Calculated properties

Compound & Case & Functional & Remark & Site-averaged ²H NMR quadrupolar coupling magnitude C_Q (36 sites) [MHz] & Magnitude of the ²H NQCC C_Q, lowest of 36 sites [MHz] & Unsigned quadrupolar coupling C_Q of the ²H nucleus, greatest value among 36 sites [MHz] & 1σ spread in the magnitude of C_Q(²H) across 36 sites [MHz] & Mean magnitude of the ²H quadrupolar coupling constant C_Q over the 7 sites whose O is bonded to 2 In and 1 Zn [MHz] \\
\hline
amorphous phase of InGaZnO$_{4}$ (270 K/ps quench) & hydroxyl's H at interstitial H (charge +1) & HSE06 on r2SCAN geometries & such values missed their lab check, which had only other elements; a learned potential made the glass; some sites include a lasting rearrangement of the glass & 0.249 & 0.129 & 0.309 & 0.047 & 0.257 \\